At the PBEsol level, Nb₃CrC₂N₂ (P3m1, #156) (magnetic moments reversed on every other (0001) plane) shows a crystal density of 7.823 g cm⁻³ and a mean nearest-neighbour distance of 2.133 Å. At the r2SCAN level, Sr2ZrIrO6 (C2/m) (remark: doubtful: two programs disagree under PBEsol) shows a spin polarisation of the electronic states near the Fermi level of -90.76 %. At the PBEsol level, Sc₄BiSe₃ (Pmmm, #47) shows a mean atomic volume of 21 Å^3/atom. According to HSE06, Mn₂Co₃Au₃ (Pmmm, #47) (at the lattice parameters of Mn₂Pd₃Au₃) (remark: doubtful: the cell isn't fully relaxed) has a total magnetic moment per atom of 1.9 μB/atom. At the HSE06 level, K₂TlPO₄ (Imm2, #44) ((001)-plane biaxial strain: -0.75%) (remark: doubtful) shows an electron effective mass m* of 1.02 m_e. At the EV93 level, magnesium metasilicate (P2₁/c, #14) ((100)-plane biaxial strain: +2%) shows a hole effective mass m_h* harmonically averaged over directions of 6.264 m_e. At the sX-LDA level, SeBr₃ (Cm, #8) (at 1 GPa) shows a theoretical band gap of 2.0 eV. At the HSE06 level, Rb₂Zn₃Cd₅P₂As₄ (Fmm2, #42) shows a mean atomic volume of 25 Å^3/atom.